First-principles data

[r2SCAN] amorphous InGaZnO4 generated with a cooling rate of 270 K/ps, Ga atom (bonded to 4 O; to 5 O without the defect; 3.24 Å from the defect) at an O vacancy (charge 0; the missing O was bonded to 1 In, 1 Ga and 1 Zn; nearest metals Zn at 1.3 Å, Ga at 2.0 Å, In at 2.4 Å, Ga at 3.2 Å and Ga at 3.5 Å) (remark: not checked against measurements; a learned potential made the glass; with the core hole its sign may differ): Ga 1s binding energy shift in the initial-state approximation, relative to the Ga mean in the pristine film = -0.04 eV, Ga 1s BE shift (initial state only, same atom, defective minus pristine) = 0.54 eV